Relaxed structures from a DFT study of the gas-phase abstraction Rh(MeCp)(chd) + F → Rh(cyclo[C(CH2)CHCHCHCH])(chd) + HF; chd: 1,3-cyclohexadiene

They can include metastable forms and fragments. Learned potentials proposed many of the starting structures.

The reactants' complex (12 C, 1 F, 15 H and 1 Rh atoms, doublet), relaxed in ωB97X-D3(BJ):
29
pbc="F F F"
Rh -0.116 0.26 0.137
C 0.331 -2.76 1.889
H -0.166 -3.276 1.058
H 0.104 -3.289 2.832
H 1.412 -2.809 1.706
C -0.127 -1.34 1.969
C -1.429 -0.85 1.661
H -2.278 -1.466 1.364
C -1.472 0.559 1.941
H -2.352 1.199 1.873
C -0.166 0.963 2.303
H 0.15 1.972 2.566
C 0.679 -0.2 2.247
H 1.743 -0.225 2.481
C -1.007 1.715 -1.117
H -1.883 2.253 -0.747
C 0.317 2.132 -0.751
H 0.469 2.994 -0.098
C 1.356 1.231 -1.092
H 2.337 1.413 -0.642
C 1.352 0.476 -2.404
H 1.801 1.124 -3.178
H 1.994 -0.406 -2.288
C -0.068 0.028 -2.797
H -0.367 0.441 -3.777
H -0.101 -1.066 -2.867
C -1.092 0.46 -1.768
H -2.089 0.018 -1.863
F 0.669 -1.552 -0.635
